Simulation summary

compound & case & theory & remark & P 2p3/2 BE shift from P with 3 bonded Cl neighbors in PCl3 vapor [eV] \\
\hline
pristine α-Al2O3(0001) & P atom (bonded to 3 Cl, and to Al of the surface) of intact adsorbed PCl3, adsorbate coverage of 0.73 per nm² & HSE06 ΔSCF on r2SCAN+rVV10 geometries & not checked against measurements; at best metastable, as a reacted form is lower; less sure, as electrons probably drifted into a level that the hole pulls down & -0.23 \\